First-principles data

## gaseous Nb2Cl6O2, the dimer of NbOCl3, from the crystal with space group P-421m, 4 formula units per primitive cell
rev-vdW-DF2 results
dipole moment: 3.43 D
lowest harmonic wavenumber: 24 cm-1

## gaseous SiCl3NHC(CH3)3
ωB97X-D3(BJ) results
dipole moment: 3.02 D

## gaseous ZrCl3(SH)
PBE0-D3(BJ) results
dipole moment: 0.63 D
HOMO energy: -8.28 eV
calculated HOMO-LUMO gap: 5.51 eV
zero-point energy: 32.0 kJ/mol
standard entropy at 298 K: 401 J/(mol K)
harmonic wavenumber of the strongest infrared band: 422 cm-1

## gaseous Mg(OtBu)2
PBE0-D3(BJ) results
dipole moment: 0.01 D
HOMO energy: -7.09 eV
calculated HOMO-LUMO gap: 6.02 eV
zero-point energy: 657.4 kJ/mol
standard entropy at 298 K: 514 J/(mol K)
harmonic wavenumber of the strongest infrared band: 1274 cm-1

## Co + Cs system (two neutral atoms in free space), lowest state found, positive when the dipole vector (− to +) points toward Cs
scalar-relativistic r2SCAN results
dipole moment (0.3 Å apart): -1.10 D
dipole moment (0.35 Å apart): 0.77 D
dipole moment (0.4 Å apart): -0.57 D
dipole moment (0.45 Å apart): -0.09 D
dipole moment (0.5 Å apart): -0.42 D
dipole moment (0.6 Å apart): -0.25 D

## gaseous CoH2Cp(CO)
ωB97X-D3(BJ) results
dipole moment: 2.06 D

## gaseous Hhfac, name: hexafluoroacetylacetone (enol)
ωB97M-V without VV10//ωB97X-D3(BJ) results
dipole moment: 0.64 D
mean static electronic polarizability: 11.4 Å³

## Na + Nb system (two neutral atoms in free space), lowest state found, positive when the dipole vector (− to +) points toward Nb
scalar-relativistic r2SCAN results
dipole moment (1.8 Å apart): -0.10 D
dipole moment (2 Å apart): -2.83 D
dipole moment (2.2 Å apart): -2.89 D
dipole moment (2.4 Å apart): -3.07 D
dipole moment (2.6 Å apart): -1.67 D